First-principles data

tetragonal AgInS2, (110) surface, 6.3 Å slab by DFT (PBE) -> surface energy σ 0.34 J/m²
Cd2In3AlO8 (R-3m, rhombohedral) by DFT (PBEsol) -> ΔEf -1.76 eV per atom
HfCo2Si (P4/mmm, tetragonal), (110) surface, 5.9 Å slab by DFT (PBE) -> E_vac − EF 4.05 eV
CsRb2TaO8 (I-42m) by DFT (r2SCAN) -> bulk modulus K 33 GPa
PbBi2Se4 (R-3m, rhombohedral), ultrathin sheet, 2-layer slab by r2SCAN+rVV10 -> calculated minimum direct energy gap 0.709 eV [measured: bulk PbBi2Se4 (R-3m): band gap 0.32 eV]
HfZrO4 (Pc, monoclinic), V_O^{0} (site 4 of 4), 24-atom supercell, elemental reference states by SevenNet-0 (machine-learned potential) -> formation enthalpy 6.59 eV
PdSe2 (Pa-3), (001) surface, 15.8 Å film by DFT (r2SCAN) -> average DOS within approximately ±0.2 eV of the Fermi level 0.484 states/eV per atom
tetragonal WSi2 (I4/mmm, tetragonal) by DFT (r2SCAN) -> average DOS within approximately ±0.4 eV of the Fermi level 0.102 states/eV per atom